Simulation summary

ordered Ta0.6Nb0.4C in No. 12
functional: DFT (PBEsol)
cell length a: 10.43 angstrom
b-axis lattice constant: 3.143 angstrom
c lattice constant: 7.700 angstrom

pyrite-type platinum diphosphide
functional: DFT (PBEsol)
cell length a: 5.694 angstrom
ρ: 9.248 g/cc
average nearest-neighbor distance ⟨dNN⟩: 2.254 angstrom
shortest nearest-neighbor distance: 2.186 angstrom
expt.: a = 5.68 Å (C2 (pyrite type)), density 9.245 g/cm³ (x-ray)